molybdic oxide-II, +4.5% equibiaxial strain in (001) by TASK → calculated band gap 3.1 eV; vs observed: unstrained MoO3 (Pnma): band gap 2.9 eV (direct)
Cd2Mg3ZnTe6 in P1 by HSE → calculated band gap 2.4 eV
FeAlGa in Fdd2 by B3PW91 → calculated band gap 1.1 eV
RbVBr6 in C2/m, using the RbVCl6 cell parameters by HSE (remark: doubtful) → calculated band gap 1.2 eV
W2TiMoSe8 in Pmm2 by r2SCAN+rVV10 → calculated band gap 0.0 eV
RbNaCdO2 in C2/m by HSE → calculated band gap 2.4 eV
Ag2ZnTiS3Te in Cm by MN15 → calculated band gap 2.9 eV
Rh2AgIn in P4/mmm, on the lattice of Rh2ZnIn by r²SCAN → calculated band gap 0.0 eV
marcasite-type osmium dinitride by SCAN+rVV10 → calculated band gap 0.0 eV
Lu3N2 in R-3m by GGA-PBEsol → calculated band gap 0.0 eV
TaNi2As2 in P-3m1, on the lattice of HfNi2As2 by HSE → calculated band gap 0.0 eV
8H-zinc(II) sulfide in P63mc, at p = 6 GPa by DD-RSH-CAM → calculated band gap 4.4 eV; vs observed: ZnS (8H, P63mc) at ambient pressure: band gap 3.83 eV